## interstitial Ir solute atom in hydrogen-containing amorphous silicon nitride (SiN:H, 20% H), q = +3, average of the lowest-energy sites of the cells
r2SCAN results
remark: the glass is a bond-switching model
Bader charge of Ir: 0.23 e
total spin moment of the cell: 0 Bohr magnetons

## gaseous HfF2(OH)2, name: difluorodihydroxohafnium
CCSD(T)//ωB97X-D3(BJ) results
remark: not checked against measurements
IE_v: 12.35 eV
IE_ad: 11.60 eV

## overlayer of CH3 on the Si-terminated hexagonal MoSi2(10-11) surface, slab area 1.07 × 10⁻¹⁴ cm² per cell
r²SCAN+rVV10//rev-vdW-DF2 results
remark: not checked against measurements; the surface itself rearranges; at best metastable in rev-vdW-DF2
average chemisorption or physisorption energy per adsorbate at 12.2 per nm², negative if bound: -1.70 eV

## gas-phase reaction InCl2(NHtBu) → InCl2 + NHtBu
a collision-limit estimate on r²SCAN-D4//PBE0-D3(BJ) results
remark: not checked against measurements
log₁₀ of the upper-bound high-pressure-limit rate coefficient in s⁻¹ at 200 °C: -7.0
log₁₀ of the upper-bound high-pressure-limit rate coefficient in s⁻¹ at 300 °C: -2.3
log₁₀ of the upper-bound high-pressure-limit rate coefficient in s⁻¹ at 400 °C: 0.9

## amorphous InGaZnO_x (In/Ga/Zn molar ratio 1/3/2), O atom (bonded to 1 In, 1 Ga and 1 Zn; 2.56 Å from the defect) at an O vacancy holding one H (charge +1; as H on metal; the missing O was bonded to 1 Ga and 3 Zn; nearest metals Ga at 1.7 Å, Zn at 2.1 Å, Zn at 2.1 Å, Zn at 2.3 Å and Ga at 3.0 Å)
HSE06 on r²SCAN geometries results
remark: such values missed their lab check; a learned potential made the glass
C_Q(¹⁷O): 2.12 MHz

## zirconium nitride (No. 225), Ru in solid solution, rich limits from the elemental reference phases or the onset of spontaneous vacancy formation, neglecting secondary compound phases
optB86b-vdW on r²SCAN geometries results
remark: the same calculation in r2SCAN missed its lab check
equilibrium activation energy Q for diffusion via N vacancies in the Zr-rich limit, measured from its lowest-energy site: 3.09 eV
activation energy for N-vacancy-mediated diffusion at equilibrium under N-rich conditions, referenced to the most stable site: 10.53 eV

## GaN (wurtzite), Mg content 8.33% and Sn content 8.33% of cation sites, fully relaxed, single Ga40Mg4Sn4N48 SQS
LDA results
remark: not checked against measurements
kt2 (electromechanical coupling): 2.8 %

## gaseous GaMe2(iBu)⁻, doublet, anion of: isobutyldimethylgallium
ωB97X-D3(BJ) results
remark: the ion is at best metastable
shortest center-to-ligand Ga-C distance: 2.039 angstrom
max. central atom-ligand distance d(Ga-C): 2.048 angstrom
smallest C–Ga–C bond angle: 110 degrees
largest carbon–gallium–carbon bond angle: 112 degrees

## gas-phase dissociation SeH(OiPr)⁺ → Se(OiPr) + H⁺
ωB97M-V//ωB97X-D3(BJ) results
remark: not checked against measurements; the ion is at best metastable
fragmentation energy at 0 K: 7.95 eV

## the reaction AlH2(Cp)* → AlH2* + (Cp)* on Al-terminated θ-CuAl2(001)
optB88-vdW//rev-vdW-DF2 results
remark: the same calculation in rev-vdW-DF2 missed its lab check
barrier height from the adsorbed reactant to the transition state: 0.15 eV
apparent activation barrier, referenced to the gas-phase reactant: -1.61 eV

## SiGe (space group F-43m) doped with 2.2×10²⁰ cm⁻³ Sb occupying 0.926% of the Si sublattice, ordered-alloy model, periodic arrangement of neutral dopant atoms, cell size and shape as in the undoped r2SCAN bulk
r2SCAN results
remark: not checked against measurements
(EF − E_CBM)_SOC − (EF − E_CBM)_noSOC for the rigid-band pristine host with the same number of electrons: 0.001 eV

## isolated neutral Fe–Cd atom pair, zero of energy at infinitely separated atoms, lowest electronic state obtained
scalar-relativistic ωB97M-V results
remark: not checked against measurements
pair interaction energy at an interatomic distance of 0.3 Å: 7983.9 eV
pair interaction energy at an interatomic distance of 0.35 Å: 5370.3 eV
pair interaction energy at an interatomic distance of 0.4 Å: 3740.5 eV
pair interaction energy at an interatomic distance of 0.45 Å: 2694.3 eV
pair interaction energy at an interatomic distance of 0.5 Å: 1982.3 eV
pair interaction energy at an interatomic distance of 0.6 Å: 1052.7 eV

## rupture of the Si–N linkage upon HF2⁻ attack on Si(NH2)2F–NHSiH3 (a molecular model of silicon nitride) in aqueous media, with 4 extra explicit water molecules and 1 M etchant, via an associative route
r²SCAN-D4/SMD//B3LYP-D4 results
remark: this method missed its lab check
G(INT3, adduct) − G(separated reactants) at 25 °C: -20.8 kJ mol⁻¹
ΔG‡ of TS4 (H transfer) measured from the separated reactants at 25 °C: -14.2 kJ mol⁻¹
G_rel of the 4th intermediate (adduct, 25 °C, separated reactants as reference): -14.4 kJ mol⁻¹
free energy of the fifth transition state (hydrogen transfer) with respect to the isolated reactants at 25 °C: 2.5 kJ mol⁻¹
Gibbs free energy of the fifth intermediate (adduct) relative to the separated reactants at 25 °C: 2.6 kJ mol⁻¹
relative free energy of TS6 (Si-N scission, 25 °C, isolated reactants = 0): 8.0 kJ mol⁻¹

## one boron atom incorporated in delta-phase Ni2Si at the silicon lattice site 3.1 Å below the (100) surface terminated by nickel, unit cell with b < a < c
rev-vdW-DF2 results
height of the boron atom over the uppermost atoms of the pristine surface: -2.98 angstrom
B off-centering distance: 0.20 angstrom
closest boron–nickel contact distance: 2.15 angstrom
Bader charge on B: -0.11 e
largest shift in a host atom's position: 0.27 angstrom

## amorphous Si3N4 surface with 4.3 NH2 nm⁻² and 4.3 NH nm⁻², reaction Mo(C6H6)2 → Mo(C6H6)* + C6H6, 1.16 nm² of surface per supercell
r²SCAN+rVV10 results
remark: not checked against measurements; a structure isn't fully relaxed; its edge-sharing tetrahedra may be unusually reactive; one patch of a glass that a learned potential made; the slab has a lower form
ΔEr for forming the adsorbed products from the non-interacting reactants: 0.38 eV
ΔE_rxn (separated reactants → separated products): 0.90 eV

## one added water molecule (whole or as two hydroxyls) in amorphous In-Ga oxide (In:Ga = 1:5), at a site beside a void where it rests at charge 0 as two hydroxyls, with O bonded to Ga at 1.96 Å, Ga at 2.25 Å, In at 2.31 Å, and O bonded to Ga at 1.91 Å, Ga at 1.96 Å, Fermi level at the conduction band minimum, against water vapour
DD-PBE0 results
remark: a learned potential made the glass; not checked against measurements, and a related check on crystals missed; without dispersion; one site in one model
ΔEf (charge 0): -0.34 eV

## α-cristobalite SiO2(101) with 4.9 single silanols per nm², reaction O-H* + MoOCl4 → O-MoOCl3* + HCl, 1.63 nm² cell
r²SCAN+rVV10 results
remark: not checked against measurements
ΔEr for forming the adsorbed products from the non-interacting reactants: -0.71 eV
ΔE_rxn (separated reactants → separated products): -0.21 eV
by-product desorption energy: 0.51 eV

## rhodium aluminide (No. 221), Ge substituting for Al at the (110) antiphase boundary, 1/2[1-11] shift, after a sideways translation away from the ideal geometry
r2SCAN results
Bader charge of Ge at the site nearest the fault plane: 0.25 e
distance between germanium and its closest atom, for Ge on the site nearest the fault plane: 2.517 angstrom
Bader charge of Ge far from the fault: 0.38 e
shortest interatomic distance to Ge at a site far from the fault: 2.56 angstrom
V_rel (far from the fault): 1.3 Å3

## Ba-doped polar orthorhombic Hf0.5Zr0.5O2 (Pca2₁) with Ba on 3.12% of cation sites and charge-compensating vacancies on 1.56% of O sites, (111) film, +3% epitaxial strain, one Zr16Hf15BaO63 SQS supercell
r²SCAN+rVV10 results
average Bader charge of Ba: 1.54 e
average Bader charge of Hf: 2.73 e
average Bader charge of Zr: 2.68 e
average Bader charge of O: -1.36 e

## Ta(NH)Br3* → TaBr3* + NH* on the N-terminated ε-TaN(10-11) surface
optB88-vdW//rev-vdW-DF2 results
remark: the same calculation in rev-vdW-DF2 missed its lab check; the saddle has no imaginary mode on a rigid slab; the barrier may be too low, as DFT didn't follow the whole path
barrier height from the adsorbed reactant to the transition state: 0.53 eV

## complex of Ga(C2H5)2Cl with SiH2ClCH2CH3 formed when Ga(C2H5)3 and SiH2Cl2 exchange ligands in the gas phase, singlet spin state
r²SCAN-D4//ωB97X-D3(BJ) results
remark: not checked against measurements
H − H(separated reactants) at 298 K: -109.7 kJ mol⁻¹

## carbon (No. 227), NV center (NC–VC), charge -1, spin 1, about C3v symmetry, nucleus: C with 3 C at 1.49 to 1.50 Å, with the most spin, mean of 3 alike
DD-PBE0 on HSE06 geometries results
carbon-13 contact hyperfine coupling: 131 MHz
¹³C anisotropic hyperfine parameter b (A∥ = a + 2b): 27.4 MHz
Voronoi spin population of the atom: 0.514 electrons

## isolated neutral Mn–Nb atom pair, energetically lowest electronic state obtained
scalar-relativistic r²SCAN results
ε_HOMO(R = 0.25 Å): -5.62 eV
ε_HOMO(R = 0.3 Å): -5.68 eV
ε_HOMO(R = 0.35 Å): -5.43 eV
ε_HOMO(R = 0.4 Å): -5.91 eV
ε_HOMO(R = 0.45 Å): -4.68 eV
ε_HOMO(R = 0.5 Å): -3.65 eV

## palladium monosilicide (No. 62), randomly distributed Pd_Si substitutional defects, concentration 12% on the silicon sublattice, 6.2 per 100 sites overall
PBEsol results
remark: a cell changed shape, which a film might not allow
electronic density of states at the Fermi energy, N(EF): 0.28 states/(eV atom)